Computed values

With r²SCAN, we obtain for a neutral Pd antisite on the Sn site (Pd_{Sn}) (site 2 of 3) in Sr2PdCu3Sn4 (P-4m2) (supercell size: 30 atoms, reference: pure elements) an E_form of -0.03 eV.

With rev-vdW-DF2, we obtain for a neutral Pt vacancy in Mg3Pt2Au (P4/mmm) (54-atom cell, from the pure elements) (remark: doubtful: it includes the strain energy of another functional's geometry) an E_form of 1.84 eV.

Calculations on a neutral Fe antisite on the Nb site (Fe_{Nb}) in NbFeCo4 (F-43m) (supercell size: 24 atoms, reference: pure elements) with MACE-MPA-0 (machine-learned potential) yield an E_form of 1.53 eV.

With GGA-PBEsol, we obtain for a neutral vacant Pt site (Va_{Pt}) (site 2 of 3) in Ba2Pt4NiGe3 (P-4m2) (supercell size: 30 atoms, reference: pure elements) an E_form of 1.20 eV.

Calculations on a neutral Se vacancy (site 2 of 5) in Pb5SnSSe5 (P1) (36-atom cell, from the pure elements) with TM (remark: doubtful: it includes the strain energy of another functional's geometry) yield an E_form of 2.46 eV.

Calculations on a neutral Rh antisite on the Zr site (Rh_{Zr}) in MgZrRhNi (F-43m) (supercell size: 32 atoms, reference: pure elements) with AM05 yield an E_form of 1.51 eV.

With GGA-PBEsol, we obtain for a neutral C interstitial in CrIrPt2 (P4/mmm) (32-atom cell, from the pure elements) an E_form of 1.63 eV.

With HSE06+D3(BJ), we obtain for a neutral vacant In site (Va_{In}) (site 5 of 7) in In7GaSe7S (Pm) (supercell size: 32 atoms, reference: pure elements) (remark: doubtful: it includes the strain energy of another functional's geometry) an E_form of 3.17 eV.